First-principles data

Mg2RaSb2 (P-3m1, no. 164)
functional: hybrid DFT (HSE06)
calculated band-gap energy: 1.42 eV

Cu2Pd2Ti (C2/m, no. 12)
functional: DFT (r2SCAN)
calculated band-gap energy: 0.00 eV

V3Sb4 (C2/m, no. 12)
functional: DFT (r2SCAN)
calculated band-gap energy: 0.00 eV

Zn4Pd15Cr (P4/mmm, no. 123)
functional: DFT (r2SCAN)
calculated band-gap energy: 0.00 eV

Rb2CuZn3F12 (P21/m)
functional: DFT (r2SCAN)
calculated band-gap energy: 0.00 eV

RbAlSe2O7 (R-3m, no. 166)
functional: DFT (r2SCAN)
calculated band-gap energy: 3.57 eV

RbC2AsO6 (C2/c)
functional: hybrid DFT (HSE06)
calculated band-gap energy: 6.20 eV

FrYbS2 (R-3m)
functional: hybrid DFT (HSE06)
calculated band-gap energy: 2.25 eV

C5H7NO3 (Fdd2, no. 43)
functional: hybrid DFT (HSE06)
calculated band-gap energy: 5.08 eV

CrTlFr2F6 (Fm-3m, no. 225)
functional: hybrid DFT (HSE06)
calculated band-gap energy: 5.51 eV

KNaLaBiO5 (P4/nmm)
functional: hybrid DFT (HSE06)
calculated band-gap energy: 2.75 eV

CaLa4Y15 (P4/mmm)
functional: DFT (r2SCAN)
calculated band-gap energy: 0.00 eV